NbTaLiNaO₆ (R3, no. 146) was studied in r²SCAN+rVV10, where its m_h* (harmonic average over directions) equals 2.351 m_e.
Within DFT (LDA), GeSi₁₁ (C2, no. 5) (+0.75% shear strain between [100] and [010]) is found to have a m_h* (harmonic average over directions) of 0.216 m_e, a strain-induced change in total energy of 0.264 meV/atom and a shear stress σ_s of 0.562 GPa.
Within DFT-PBEsol, scandium tantalum bismuth oxide (Sc₂TaBiO₈) (I4̄, no. 82) (on the lattice of Sc2TaNbO8) is found to have a m_h* (harmonic average over directions) of 1.524 m_e.
InB₂N₃ (Cm, no. 8) was studied in DFT-PBE, where its m_h* (harmonic average over directions) equals 1.186 m_e.
thallium copper oxide (Tl₃Cu₅O₄) (Cm, no. 8) was studied in DFT-PBEsol (remark: doubtful: the gap is so narrow that the bands may be inverted), where its m_h* (harmonic average over directions) equals 0.486 m_e.
Al4TeSeS2 (P3m1) was studied in PBE+D3(BJ), where its m_h* (harmonic average over directions) equals 0.303 m_e, its G_H equals 18.85 GPa, its Hill Young's modulus E_H equals 47.09 GPa, its C11 equals 95.04 GPa and its C12 equals 25.48 GPa.
titania (Pnma, no. 62) (+1.5% shear strain between [100] and [010]) was studied in DFT-PBE, where its m_h* (harmonic average over directions) equals 2.789 m_e, its strain-induced change in total energy equals 0.252 meV/atom and its shear stress σ_s equals 0.317 GPa. In experiments on unstrained TiO2 (anatase, I41/amd), the hole mass is 0.8 m_e.
Within LDA (VWN), ordered PbS₀.₅Se₀.₅ (Pmmn, no. 59) (remark: doubtful) is found to have a m_h* (harmonic average over directions) of 0.126 m_e.